Task: estimate the B3LYP-D4/C-PCM with 12 explicit outer waters result for aqueous [Ba(OH)2(H2O)5] (capped trigonal prismatic, singlet).
Answer: mean Ba–OH bond distance 2.705 Å, average Ba–OH₂ bond length 2.881 Å, number of hydrogen bonds donated to outer-sphere water molecules 8 and no. of H-bonds accepted from outer H₂O 6